Simulation summary

With PBEsol ΔSCF on r2SCAN+rVV10 geometries, we obtain for a C atom (bonded to 2 H and 2 C; one of 2 alike) of intact adsorbed Mg(EtCp)2 on hydroxylated (0001) surface of α-Al2O3 with a bridging OH density of 15.3 nm⁻² (coverage 0.73 per nm²) (remark: its lab check passed, but had no case like this; partly dissociated, with a bond stretched by over 18%) a C 1s binding energy (referenced to the vacuum level of the adsorbate-free surface, calibrated to one measured line) of 288.22 eV.

With r2SCAN ΔSCF on r2SCAN+rVV10 geometries, we obtain for a C atom (bonded to O and Co; one of 6 alike) of intact adsorbed dicobalt hexacarbonyl tert-butylacetylene on hydroxylated (-111) surface of monoclinic HfO2 with 2.3 terminal and 2.3 bridging OH groups per nm² (coverage 0.76 per nm²) (remark: its lab check passed, but had no case like this; less sure, as electrons probably drifted into a level that the hole pulls down) a C 1s binding energy (referenced to the vacuum level of the adsorbate-free surface, calibrated to one measured line) of 293.19 eV.

Calculations on a C atom (in a molecule with no bond to the surface; bonded to 3 H and C; one of 2 alike) of intact adsorbed SiMe3(NEt2) on Ru(0001)-(1×1)-H with H in all fcc hollows (coverage 0.99 per nm²) with PBEsol ΔSCF on r2SCAN+rVV10 geometries (remark: its lab check passed, but had no case like this; at best metastable, as a reacted form is lower) yield a BE(C 1s) relative to the Fermi edge with single-line experimental calibration of 284.15 eV.

Calculations on a C atom (bonded to 4 C) of intact adsorbed dicobalt hexacarbonyl tert-butylacetylene on clean Cu(111) (coverage 0.67 per nm²) with r2SCAN ΔSCF on r2SCAN+rVV10 geometries (remark: its lab check passed, but had no case like this; partly dissociated, with a bond stretched by over 18%) yield a BE(C 1s) relative to the Fermi edge with single-line experimental calibration of 284.63 eV.

With PBEsol ΔSCF on r2SCAN+rVV10 geometries, we obtain for a C atom (in C2H5O; bonded to 2 H, O and C) of reacted EtOH (split into C2H5O (on Ti) and H (on Ti)) on clean Ti(0001) (coverage 0.84 per nm²) (remark: its lab check passed, but had no case like this; other products may be lower) a BE(C 1s) relative to the Fermi edge with single-line experimental calibration of 286.58 eV.

With r2SCAN ΔSCF on r2SCAN+rVV10 geometries, we obtain for a C atom (bonded to O and Co) of intact adsorbed Co(CO)3(NO) on clean Mo(110) (coverage 0.89 per nm²) (remark: its lab check passed, but had no case like this) a BE(C 1s) relative to the Fermi edge with single-line experimental calibration of 285.87 eV.

With r2SCAN ΔSCF on r2SCAN+rVV10 geometries, we obtain for a C atom (in C2H5; bonded to 3 H and C) of the adsorbed product of the step ZnEt2 → ZnEt* + Et* on clean InP(110) (coverage 0.68 per nm²) (remark: its lab check passed, but had no case like this; the product may have lower forms) a C 1s binding energy (referenced to the vacuum level of the adsorbate-free surface, calibrated to one measured line) of 289.23 eV.

With HSE06 ΔSCF on r2SCAN+rVV10 geometries, we obtain for a C atom (bonded to H, 2 C and Ru; C-C 1.42 to 1.43 Å, C-Ru 2.13 Å; one of 7 alike) of intact adsorbed RuCp2 on clean GaN(10-10) (coverage 1.01 per nm²) (remark: its lab check passed, but had no case like this; partly dissociated, with a bond stretched by over 18%) a C 1s binding energy (referenced to the vacuum level of the adsorbate-free surface, calibrated to one measured line) of 289.79 eV.

Calculations on a C atom (bonded to 3 H and Al; C-Al 1.98 Å) of intact adsorbed AlMe3 on Si3N4(10-10) (β phase, NH2: 4.5 nm⁻², NH: 4.5 nm⁻²) (coverage 0.76 per nm²) with r2SCAN ΔSCF on r2SCAN+rVV10 geometries (remark: its lab check passed, but had no case like this) yield a C 1s binding energy (referenced to the vacuum level of the adsorbate-free surface, calibrated to one measured line) of 287.30 eV.

Calculations on a C atom (in C2H6Si; bonded to 3 H and Si; one of 2 alike) of the adsorbed product of the step SiMe3* → SiMe2* + Me* (earlier: SiMe3(NMe2) dissociates at its bond to NMe2) on bare Rh(111) (coverage 1.01 per nm²) with PBEsol ΔSCF on r2SCAN+rVV10 geometries (remark: its lab check passed, but had no case like this; the product may have lower forms) yield a BE(C 1s) relative to the Fermi edge with single-line experimental calibration of 283.61 eV.

Calculations on a C atom (bonded to O, and to Ga of the surface) of intact adsorbed CO on clean GaAs(110) (coverage 0.74 per nm²) with PBEsol ΔSCF on r2SCAN+rVV10 geometries (remark: its lab check passed, but had no case like this; less sure, as electrons probably drifted into a level that the hole pulls down) yield a C 1s binding energy (referenced to the vacuum level of the adsorbate-free surface, calibrated to one measured line) of 292.01 eV.

With PBEsol ΔSCF on r2SCAN+rVV10 geometries, we obtain for a C atom (bonded to 2 H, N and C; one of 4 alike) of intact adsorbed Hf(NEtMe)4 on clean MgO(100) (coverage 0.71 per nm²) (remark: its lab check passed, but had no case like this) a C 1s binding energy (referenced to the vacuum level of the adsorbate-free surface, calibrated to one measured line) of 290.10 eV.

With HSE06 ΔSCF on r2SCAN+rVV10 geometries, we obtain for a C atom (bonded to H, C and 2 Co) of intact adsorbed dicobalt hexacarbonyl tert-butylacetylene on pristine monoclinic ZrO2(-111) (coverage 0.75 per nm²) (remark: its lab check passed, but had no case like this; at best metastable, as a reacted form is lower; less sure, as electrons probably drifted into a level that the hole pulls down) a C 1s binding energy (referenced to the vacuum level of the adsorbate-free surface, calibrated to one measured line) of 288.69 eV.

Calculations on a C atom (in C2H8NOSn; bonded to 3 H and N; one of 2 alike) of the adsorbed product of the step (O)2Sn(NMe2)2* + H2O → (O)2Sn(NMe2)(OH)* + HNMe2 (earlier: Sn(NMe2)4 binds at O-H and loses NMe2 as HNMe2, then the grafted group loses NMe2 as HNMe2 to another O-H) on hydroxylated rutile SnO2(110), with 4.7 terminal OH and 4.7 bridging OH per nm² (coverage 0.78 per nm²) with r2SCAN ΔSCF on r2SCAN+rVV10 geometries (remark: its lab check passed, but had no case like this; one NMe2 had taken a further hydrogen beforehand, which the equation doesn't show; the product may have lower forms) yield a C 1s binding energy (referenced to the vacuum level of the adsorbate-free surface, calibrated to one measured line) of 291.30 eV.

With PBEsol ΔSCF on r2SCAN+rVV10 geometries, we obtain for a C atom (bonded to 3 H and N; one of 8 alike) of intact adsorbed Hf(NMe2)4 on AlN(0001) with 75% OH and 25% H2O on the top-layer Al sites (coverage 1.00 per nm²) (remark: its lab check passed, but had no case like this; the slab has an unscreened polarization field; the surface is metastable, as it has a lower form; the slab's own field lowers the top's lines by roughly 0.55 eV against the substrate's; at best metastable, as a reacted form is lower) a C 1s binding energy (referenced to the vacuum level of the adsorbate-free surface, calibrated to one measured line) of 290.24 eV.

With HSE06 ΔSCF on r2SCAN+rVV10 geometries, we obtain for a C atom (bonded to 2 H, N and C; C-N 1.46 Å, C-C 1.53 Å; one of 3 alike) of intact adsorbed Hf(NEtMe)4 on α-cristobalite SiO2(101) at a surface fluorine coverage of 4.9 nm⁻² (coverage 0.61 per nm²) (remark: its lab check passed, but had no case like this) a C 1s binding energy (referenced to the vacuum level of the adsorbate-free surface, calibrated to one measured line) of 291.37 eV.

Calculations on a C atom (in CH3; bonded to 3 H, and to Zn of the surface) of reacted InMe3 (split into C2H6In (on F and O) and CH3 (on Zn)) on wurtzite ZnO(10-10) face after fluorination to 11.9 F atoms per nm² (coverage 0.75 per nm²) with PBEsol ΔSCF on r2SCAN+rVV10 geometries (remark: its lab check passed, but had no case like this; the surface is metastable, as it has a lower form; other products may be lower) yield a C 1s binding energy (referenced to the vacuum level of the adsorbate-free surface, calibrated to one measured line) of 289.89 eV.

Calculations on a C atom (bonded to O and W, and to 2 Co of the surface; one of 3 alike) of intact adsorbed W(CO)6 on clean Co(0001) (coverage 1.19 per nm²) with r2SCAN ΔSCF on r2SCAN+rVV10 geometries (remark: its lab check passed, but had no case like this; at best metastable, as a reacted form is lower) yield a BE(C 1s) relative to the Fermi edge with single-line experimental calibration of 285.59 eV.

With PBEsol ΔSCF on r2SCAN+rVV10 geometries, we obtain for a C atom (bonded to 3 H and N; C-N 1.45 Å; one of 4 alike) of intact adsorbed ZrCp(NMe2)3 on (2×1)-reconstructed Si(100) surface with each dimer atom capped by one F (coverage 0.85 per nm²) (remark: its lab check passed, but had no case like this; at best metastable, as a reacted form is lower) a C 1s binding energy (referenced to the vacuum level of the adsorbate-free surface, calibrated to one measured line) of 291.42 eV.

With PBEsol ΔSCF on r2SCAN+rVV10 geometries, we obtain for a C atom (bonded to H and 2 C, and to 3 Ta of the surface; one of 2 alike) of intact adsorbed HfCp(NMe2)3 on clean Ta(110) (coverage 0.81 per nm²) (remark: its lab check passed, but had no case like this; partly dissociated, with a bond stretched by over 18%) a BE(C 1s) relative to the Fermi edge with single-line experimental calibration of 284.88 eV.

With HSE06 ΔSCF on r2SCAN+rVV10 geometries, we obtain for a C atom (in CH3; bonded to 3 H, and to Ga of the surface) of reacted AlMe3 (split into C2H6Al (on Ga and O) and CH3 (on Ga)) on clean (010) surface of β-Ga2O3 (coverage 0.73 per nm²) (remark: its lab check passed, but had no case like this; the surface is metastable, as it has a lower form; other products may be lower) a C 1s binding energy (referenced to the vacuum level of the adsorbate-free surface, calibrated to one measured line) of 289.27 eV.

Calculations on a C atom (bonded to H, 2 C and Co, and to Si of the surface) of intact adsorbed CoCp(CO)2 on clean (010) face of orthorhombic NiSi (Pnma, shortest axis b) (coverage 0.89 per nm²) with PBEsol ΔSCF on r2SCAN+rVV10 geometries (remark: its lab check passed, but had no case like this; the thin slab distorts; the surface is metastable, as it has a lower form; partly dissociated, with a bond stretched by over 18%) yield a BE(C 1s) relative to the Fermi edge with single-line experimental calibration of 284.11 eV.

Calculations on a C atom (in CH3; bonded to 3 H, and to C of the surface) of reacted SiMe3Cl (split into C2H6ClSi (on C) and CH3 (on C)) on (2×1)-reconstructed bare diamond(100) surface with unbuckled dimers (coverage 0.99 per nm²) with r2SCAN ΔSCF on r2SCAN+rVV10 geometries (remark: its lab check passed, but had no case like this; other products may be lower) yield a C 1s binding energy (referenced to the vacuum level of the adsorbate-free surface, calibrated to one measured line) of 289.83 eV, a binding energy offset of the carbon 1s photoemission peak from the substrate's own peak of -1.12 eV, a C 1s initial-state shift vs. the substrate line of -1.86 eV and a C 1s core-level shift from the substrate line (final-state part only) of 0.74 eV.

With PBEsol ΔSCF on r2SCAN+rVV10 geometries, we obtain for a C atom (bonded to H, 2 C and Ru; one of 3 alike) of intact adsorbed RuCp2 on clean C54-TiSi2(001) slab (coverage 0.64 per nm²) (remark: its lab check passed, but had no case like this; the thin slab distorts; the surface is metastable, as it has a lower form; partly dissociated, with a bond stretched by over 18%; a bond of the surface opens) a BE(C 1s) relative to the Fermi edge with single-line experimental calibration of 284.29 eV.